Calculated properties

According to rev-vdW-DF2, SnGeO2 [Cm] has a hole mass (harmonic mean over directions) of 1.093 m_e.

At the RPBE level, the gallium aluminum nitride Ga5AlN6 [Cm] (+4.5% (100) biaxial strain, out-of-plane dimension fixed) shows a hole mass (harmonic mean over directions) of 0.349 m_e, an energy relative to the unstrained cell of 53.31 meV/atom and a mean in-plane stress, positive in tension of 14.39 GPa.

At the LDA level, an atomically thin sheet of GeP (isotropic in-plane strain of -1%) shows a hole mass (harmonic mean over directions) of 1.265 m_e.

According to LDA, BaAl2B2O7 [R32] (remark: doubtful) has a hole mass (harmonic mean over directions) of 4.367 m_e.

At the PBEsol level, the magnesium zinc tin oxide MgZnSn4O10 [Amm2] (remark: doubtful) shows a hole mass (harmonic mean over directions) of 1.571 m_e.

At the PBE level, ZrTiPd2Sn2 [P-4m2] shows a hole mass (harmonic mean over directions) of 0.771 m_e, a shear modulus (Hill average) of 51.34 GPa, a Young's modulus (Hill average) of 134.5 GPa, an elastic constant C11 of 192.8 GPa and an elastic constant C12 of 71.38 GPa.

According to r2SCAN+D4, an atomically thin sheet of HAlO2 (uniaxially strained in-plane by +1.2%, normal to a shortest lattice vector) (remark: doubtful: the differences between the cells may be largely numerical noise or rounding) has a hole mass (harmonic mean over directions) of 0.765 m_e.

At the optB86b-vdW level, cubic BaTiO3 [Pm-3m] (+1.5% biaxial strain in the (001) plane, other dimensions held) (remark: doubtful) shows a hole mass (harmonic mean over directions) of 1.152 m_e.

According to PBEsol, wurtzite H4NF (under biaxial strain of -1% in the (0001) plane) (remark: doubtful) has a hole mass (harmonic mean over directions) of 5.656 m_e.

At the LDA level, Ge8SSe4Te3 [Pm] (uniaxially strained by +4.5% along [010]) shows a hole mass (harmonic mean over directions) of 0.417 m_e.

At the PBEsol+D3 level, orthorhombic SiSe2 (remark: doubtful: it relaxed to a cell whose proportions differ from the given one's by over 8%) shows a hole mass (harmonic mean over directions) of 1.005 m_e.

According to PBEsol, Na2Hf3Cl8 [R3m] (+1.5% biaxial strain in the (11-20) plane) (remark: doubtful: the gap is so narrow that the bands may be inverted) has a hole mass (harmonic mean over directions) of 1.594 m_e.

According to mBJ, rhombohedral BiFeO3 (under biaxial strain of +3.6% in the (0001) plane) (remark: doubtful) has a hole mass (harmonic mean over directions) of 1.726 m_e.

According to PBE, the lead mercury tin selenide Pb4HgSnSe6 [P-3m1] (remark: doubtful: the gap is so narrow that the bands may be inverted) has a hole mass (harmonic mean over directions) of 0.249 m_e.

At the rSCAN level, the scandium gallium arsenide ScGaAs2 [P3m1] shows a hole mass (harmonic mean over directions) of 0.238 m_e.

According to PBE, defect chalcopyrite ZnGa2S4 (under biaxial strain of -2% in the (001) plane) has a hole mass (harmonic mean over directions) of 0.440 m_e, an energy relative to the unstrained cell of 3.912 meV/atom and a mean in-plane stress, positive in tension of -1.443 GPa.

At the PBE level, In2GaPAs2 [Cm] (remark: doubtful: the gap is so narrow that the bands may be inverted) shows a hole mass (harmonic mean over directions) of 0.048 m_e.

According to revPBE, ScCu2InO4 [P2/m] (remark: doubtful) has a hole mass (harmonic mean over directions) of 4.393 m_e.

According to rev-vdW-DF2, B12GeC2 [Cm] (uniaxially strained by +1.2% along [001]) (remark: doubtful) has a hole mass (harmonic mean over directions) of 0.694 m_e.

According to PBE, GeSi2O6 [C222] (at 3 GPa) (remark: doubtful) has a hole mass (harmonic mean over directions) of 2.890 m_e.

According to PBEsol, the potassium scandium titanium oxide KScTi2O6 [P4/mmm] has a hole mass (harmonic mean over directions) of 1.163 m_e.

According to PBEsol, Sn3GeSi2N8 [Pm] (remark: doubtful) has a hole mass (harmonic mean over directions) of 1.572 m_e.

According to LDA, Zn2SSe [Cm] (+1.8% shear strain between [001] and [010]) has a hole mass (harmonic mean over directions) of 0.372 m_e, an energy relative to the unstrained cell of 0.562 meV/atom and a shear stress of 0.487 GPa.

Experimentally, TiO2 (anatase, I41/amd) has a hole mass of 0.8 m_e. At the vdW-DF-cx level, TiO2(B) [C2/m] (remark: doubtful) shows a hole mass (harmonic mean over directions) of 3.972 m_e.

According to GLLB-SC, an atomically thin sheet of Mo2SeS3 (-1.2% uniaxial strain along the shortest lattice vector) has a hole mass (harmonic mean over directions) of 0.599 m_e.

At the PBEsol level, the cadmium mercury fluoride Cd2HgF6 [P-3m1] (under biaxial strain of -1.5% in the (0001) plane) shows a hole mass (harmonic mean over directions) of 2.686 m_e, an energy relative to the unstrained cell of 2.182 meV/atom and a mean in-plane stress, positive in tension of -1.323 GPa.

At the mBJ level, Al5B2P7 [Imm2] shows a hole mass (harmonic mean over directions) of 0.404 m_e.

According to PBE, the lead titanium tin oxide Pb2TiSnO6 [Pmm2] (under biaxial strain of +1.5% in the (010) plane) has a hole mass (harmonic mean over directions) of 0.615 m_e, an energy relative to the unstrained cell of 2.582 meV/atom and a mean in-plane stress, positive in tension of 2.171 GPa.

At the LDA level, the hafnium tin oxide HfSnO4 [Cmmm] (under biaxial strain of +1.6% in the (100) plane) shows a hole mass (harmonic mean over directions) of 1.674 m_e, an energy relative to the unstrained cell of 9.972 meV/atom and a mean in-plane stress, positive in tension of 8.281 GPa.

At the PBE level, the scandium indium aluminum nitride Sc3InAlN5 [R3m] (+2% [1-100] uniaxial strain, lateral dimensions fixed) shows a hole mass (harmonic mean over directions) of 0.649 m_e, an energy relative to the unstrained cell of 4.968 meV/atom and a uniaxial stress, positive in tension of 7.211 GPa.

According to PBE+SOC, an atomically thin sheet of indium gallium sulfide InGaS2 (remark: doubtful) has a hole mass (harmonic mean over directions) of 3.188 m_e.

According to PBEsol, the gallium indium nitride Ga5InN6 [R3] has a hole mass (harmonic mean over directions) of 0.373 m_e.